Task: estimate the rev-vdW-DF2 result for the (100) ordered TiSe0.5S0.5 surface [Imm2] (8.2 Å thick layer).
Answer: calculated energy band gap 0.00 eV